Crystal, Space group, Method, Volume per atom [Å³/atom]
Ta2MoZnGa, Pmc21, PET-OMAD-S (machine-learned potential), 15.5
Y2NiN2, I4/mmm, GGA-PBEsol, 13.9